Within r2SCAN+rVV10, Ce-doped polar orthorhombic ZrO2 (Pca2₁) with Ce on 6.25% of cation sites ((001) growth plane, 0% biaxial strain, disorder represented by a single quasi-random Zr30Ce2O64 supercell) is found to have a V/N_cation of 34.38 Å3, an average anion off-centering along the polar direction, relative to the fluorite sites of 0.279 Å and a half the trace of the in-plane stress tensor (tensile positive) of 0.0 GPa.
Sr-doped polar orthorhombic ZrO2 (Pca2₁) with Sr on 6.25% of cation sites and charge-compensating vacancies on 3.12% of O sites (cell relaxed to zero stress, single Zr30Sr2O62 SQS, lowest-energy polarization inversion path found with no imposed uniformity, 32 f.u.) was studied in r2SCAN+rVV10, where its transition-state cell volume normalised by the number of cation sites equals 34.05 Å3 and its theoretical E_g (at the transition state) equals 4.08 eV.
h-BN-like bulk AlN (layers kept flat) with 12.5% of the cations replaced by Zn and 4.17% of the N atoms removed for charge compensation (unstressed, disorder represented by a single Al42Zn6N46 quasirandom cell) was studied in r2SCAN+rVV10, where its V/N_cation equals 19.85 Å3 and its c/a ratio equals 1.256.
antipolar orthorhombic (Pbca) Hf0.5Zr0.5O2 with Fe on 18.8% of the cation sites and compensating vacancies on 4.69% of the O sites (stress-free, one quasi-random Hf13Zr13Fe6O61 cell) was studied in r2SCAN+rVV10, where its V/N_cation equals 32.78 Å3 and its total magnetic moment of the cell (spin only, ferromagnetic initialization) equals 30 μB.
Within r2SCAN+rVV10, Mg-doped polar orthorhombic HfO2 (Pca2₁) with Mg on 3.12% of cation sites and charge-compensating vacancies on 1.56% of O sites ((111) layer, +1% biaxial strain, one quasi-random Hf31MgO63 structure, lowest polarization-inversion path found with no constraint on the path, 32 formula units) is found to have a transition-state cell volume normalised by the number of cation sites of 33.29 Å3 and a theoretical E_g (at the transition state) of 4.30 eV.
zinc blende Al0.83Sc0.17N with La on 16.7% of the cation sites (stress-free, one quasi-random Al32Sc8La8N48 cell) was studied in r2SCAN+rVV10, where its V/N_cation equals 24.91 Å3.
Within r2SCAN+rVV10, antipolar orthorhombic Pbca ZrO2 with a magnesium cation fraction of 3.12% and a compensating oxygen-vacancy concentration of 1.56% of O sites (epitaxial constraint: polar phase (001), biaxial strain -3%, orientation of lowest energy for this phase, 1 SQS, Zr31MgO63) is found to have a V/N_cation of 33.19 Å3 and a half the trace of the in-plane stress tensor (tensile positive) of -4.0 GPa.
Ti-doped polar orthorhombic ZrO2 (Pca2₁) with Ti on 6.25% of cation sites (film orientation (111), biaxial strain +3%, one Zr30Ti2O64 SQS, switching path: uniform, polar ↔ spacer layer swap) was studied in r2SCAN+rVV10 (remark: the polar phase is strongly distorted; another path to the same state is lower), where its transition-state cell volume normalised by the number of cation sites equals 36.14 Å3 and its theoretical E_g (at the transition state) equals 3.85 eV.
Within r2SCAN+rVV10, tetragonal (P42/nmc) Hf0.5Zr0.5O2 with Y on 6.25% of the cation sites, Ce on 3.12% of the cation sites and compensating vacancies on 1.56% of the O sites (stress-free, one quasi-random Zr15Hf14Y2CeO63 cell) is found to have a V/N_cation of 33.67 Å3.
Pca21-phase Hf0.5Zr0.5O2 with W on 6.25% and vacancies on 3.12% of the cation sites, the vacancies compensating the dopant charge (fully relaxed, one Zr15Hf14W2O64 SQS, uniform switching through the tetragonal P4_2/nmc structure) was studied in r2SCAN+rVV10 (remark: the tetragonal structure is distorted), where its transition-state cell volume normalised by the number of cation sites equals 33.47 Å3 and its theoretical E_g (at the transition state) equals 3.13 eV.
HfO2 in the tetragonal P42/nmc structure with Gd replacing 6.25% of the cations, charge-balanced by vacancies on 1.56% of the O sites (epitaxial constraint: polar phase (001), biaxial strain +2%, orientation of lowest energy for this phase, 1 SQS, Hf30Gd2O63) was studied in r2SCAN+rVV10 (remark: the tetragonal cell is distorted, and is tetragonal only on average), where its V/N_cation equals 34.83 Å3 and its half the trace of the in-plane stress tensor (tensile positive) equals 3.3 GPa.
Within r2SCAN+rVV10, polar orthorhombic (Pca21) ZrO2 with Gd on 6.25% of the cation sites and compensating vacancies on 1.56% of the O sites (clamped to the polar phase's (001) plane at +2% biaxial strain, in its own lowest orientation, one quasi-random Zr30Gd2O63 cell) is found to have a V/N_cation of 35.11 Å3 and a half the trace of the in-plane stress tensor (tensile positive) of 5.6 GPa.
Within r2SCAN+rVV10, antipolar orthorhombic (Pbca) ZrO2 doped with 6.25 cat.% Te (unstressed, disorder represented by a single Zr30Te2O64 quasirandom cell) is found to have a V/N_cation of 34.01 Å3.
wurtzite AlN doped with 41.7% Sc on the cation sites ((0001) growth plane, +1% biaxial strain, disorder represented by a single quasi-random Al28Sc20N48 supercell) was studied in r2SCAN+rVV10, where its V/N_cation equals 23.63 Å3, its c/a ratio equals 1.463, its ū (cell-averaged internal parameter) equals 0.4090 and its half the trace of the in-plane stress tensor (tensile positive) equals 2.0 GPa.
wurtzite-structure AlN with 18.8% cation-site occupancy by zirconium and 6.25% charge-compensating metal-site vacancies (unstressed, disorder represented by a single Al36Zr9N48 quasirandom cell) was studied in r2SCAN+rVV10, where its V/N_cation equals 22.30 Å3, its c/a ratio equals 1.541 and its ū (cell-averaged internal parameter) equals 0.4008.
Within r2SCAN+rVV10, polar orthorhombic (Pca21) HfO2 with Lu on 6.25% of the cation sites and Ta on 6.25% of the cation sites (fully relaxed, one Hf28Lu2Ta2O64 SQS, uniform shift-across (SA) switching path through Pbcm, O passing through the cation planes) is found to have a transition-state cell volume normalised by the number of cation sites of 32.38 Å3 and a theoretical E_g (at the transition state) of 4.23 eV.